First-principles data

WSe₂ (2H, freestanding monolayer, 2% biaxial compression) with N in place of one Se atom | rev-vdW-DF2 (remark: such values missed their lab check) | trap level Et − Ev (+1/0) -0.36 eV | trap depth Ec − Et (+1/0) 1.90 eV | Fermi-level position of the +1/0 charge-state transition, with the vacuum level as zero -5.59 eV | trap level Et − Ev (0/-1) 0.57 eV | trap depth Ec − Et (0/-1) 0.98 eV | Fermi-level position of the 0/-1 charge-state transition, with the vacuum level as zero -4.67 eV
ZnO (wurtzite), Li content 8.33% and In content 8.33% of cation sites, σ = 0, single SQS configuration, Zn₄₀Li₄In₄O₄₈ | r2SCAN+rVV10 | mean basal-plane Born effective charge of O (⊥ c) -2.07 e | mean Z*33 of O (3 ∥ c) -2.11 e
bare W(110), ZrCl4 adsorbed on a full inhibitor layer of aniline (bound by aniline → C6H6N* + ½ H2; 2.0 per nm²), less one molecule per cell,, 1.48 nm² cell | r2SCAN+rVV10 | nearest-neighbor distance from the molecule's Cl to surface W 2.54 Å | nearest-neighbor distance from the molecule's Zr to surface W 2.73 Å | vertical distance of the precursor's Zr above the undisturbed layer's highest heavy atom 0.0 Å | net QTAIM (Bader) charge of the adsorbed species -0.93 e
gaseous [VCl4]2 | PBE0-D3(BJ) (remark: a ground state's spin is unsure) | singlet → triplet spin-state energy ΔE 0.0 kJ mol⁻¹
product complex for the gas-phase ligand-exchange reaction Ni(CH₂CHCH₂)₂ + Si₂H₆ → NiH(CH₂CHCH₂) + CH₂CHCH₂SiH₂SiH₃, multiplicity: singlet | ωB97M-V//ωB97X-D3(BJ) (remark: not checked against measurements) | H_rel (298 K, separated reactants as zero) -24.2 kJ mol⁻¹
In-Ga-Zn oxide (amorphous, 3:1:2 metal atomic ratio), O atom (bonded to 1 In and 3 Zn; 3.82 Å from the defect) at interstitial H (charge +1; as a hydroxyl; nearest metals Zn at 2.2 Å, Ga at 2.5 Å, In at 2.6 Å, In at 2.9 Å and In at 2.9 Å) | r2SCAN (remark: such values missed their lab check; a learned potential made the glass) | ¹⁷O NMR quadrupolar coupling parameter C_Q 2.54 MHz | asymmetry parameter η of the electric field gradient tensor 0.77
orthorhombic titanium disilicide (#70), platinum diffusing by the vacancy mechanism, replacing silicon, paired with a vacancy on the Si sublattice, a shortest and c longest axis, rich limits from elemental solids or vacancy formation energy falling to zero, secondary compounds ignored | r2SCAN (remark: this method missed its lab check; an upper bound; diffusion in real samples may be far faster) | diffusion activation energy at the equilibrium vacancy concentration under Ti-rich conditions 1.90 eV | diffusion activation energy at the equilibrium vacancy concentration under Si-rich conditions 2.69 eV
gas-phase dissociation Hf(iPr)Cl3⁺ → Hf(iPr)Cl2⁺ (rearranged) + Cl | ωB97M-V//ωB97X-D3(BJ) (remark: not checked against measurements) | reaction energy for dissociation at 0 K 3.44 eV
gaseous SiOCl, name: chlorooxosilicon | binary-encounter-Bethe (BEB) theory on Hartree-Fock orbitals with an ωB97M-V threshold (remark: not checked against measurements) | electron-impact TICS at 100 eV 6.86 Å² | electron-impact TICS at 200 eV 5.49 Å² | electron-impact TICS at 500 eV 3.23 Å² | electron-impact TICS at 1000 eV 1.96 Å²
substitutional In at a lattice site 0.8 Å below the stepped Ru(101̄5) surface | rev-vdW-DF2 (remark: this method missed its lab check on pure metals) | E_subst for In replacing Ru, with μ(In) = E(InH₃, gas) − (3/2)E(H₂, gas) and μ(Ru) = E(solid Ru) per atom -3.24 eV | impurity segregation energy, E(this site) − E(same site type 3.9 Å deep) -2.09 eV
a-SiBCN containing 8 at.% H (Si₂₈B₂₄N₅₄C₈H₁₀ cell), reaction B-N + HF → B-F + H-N of one molecule with one B-N bond, at one 1.46 Å bond picked as typical, with the attacked B bonded to 3 N, and the leaving N to 1 B and 2 Si at angles of 81° and 83° to the bond, at the transition state | r2SCAN+rVV10 (remark: the glass is a bond-switching model; the highest of 2 saddles; a higher saddle may lie on the way) | QTAIM charge of the attacked B center 2.23 e | Bader charge on the leaving N atom -2.25 e | Bader effective charge of the F atom originating from the molecule -0.80 e | Bader charge of the transferred hydrogen 0.65 e
a-SiOCN containing 11 at.% H (Si₄₀O₄₀N₁₈C₁₀H₁₄ cell), reaction Si-N + NH3 → Si-NH2 + H-N of one molecule with one Si-N bond, at the bond with the lowest-energy activated complex found | r2SCAN on r2SCAN+rVV10 geometries (remark: barely checked against measurements; the glass is a bond-switching model; probably about 0.2 eV too low, to judge by coupled cluster on molecules; includes the molecule's move from another atom, where it may react more easily) | energy barrier relative to the most stable pre-reaction complex at the bond 0.71 eV
Ga_Al substitutional defect at the 180° DW on (213̄0) in wz-AlN, array of kinks spaced 2.5 cells apart on an IDB*, wall moves as the kinks move, defect of charge 0, wall area 123 Å²/defect | LDA on r2SCAN+rVV10 geometries (remark: not checked against measurements) | binding energy of the defect to the domain wall, positive for attraction 0.001 eV | abs(ΔE) between the two domains 0.000 eV
gas-phase reaction [AlMe2(NMe2)]2 → 2 AlMe2(NMe2) | a collision-limit estimate on r2SCAN-D4//PBE0-D3(BJ) (remark: not checked against measurements) | log10(k∞,max/s⁻¹) at 200 °C -4.1 | log10(k∞,max/s⁻¹) at 300 °C 0.1 | log10(k∞,max/s⁻¹) at 400 °C 3.0
pseudomorphic Os on Re(0001) | r2SCAN+rVV10 | in-plane biaxial strain relative to the film's own bulk hcp (0001) (positive = tensile) 0.8 %
indium(III) phosphide, Au_In center, total spin moment of 1 μB in the -1 charge state and 0 μB in the -2 charge state | r2SCAN (remark: this method missed its lab check) | trap level Et − Ev (-1/-2) 0.69 eV | trap depth Ec − Et (-1/-2) 0.34 eV